Simulation summary

Task: estimate the r2SCAN meta-GGA result for Ba2Si2Te (Fd-3m).
Answer: formation energy -0.88 eV/atom

Task: estimate the r2SCAN meta-GGA result for cubic Y4ON3 (Pm-3m).
Answer: shear modulus 125 GPa and Young's modulus 301 GPa

Q: What does the study of doping limits (r2SCAN, against HSE06's band edges) give for BeSe (P42/mnm)?
A: The n-type doping limit below the conduction-band bottom is 0.83 eV and the p-type doping limit above the valence-band top is -0.58 eV.

Q: What does r2SCAN meta-GGA give for orthorhombic Dy3Ni3Cu (Cmcm)?
A: The density is 9.55 g/cm³, the energy above competing phases is 2 meV/atom and the states at Fermi level is 0.61 per eV per atom.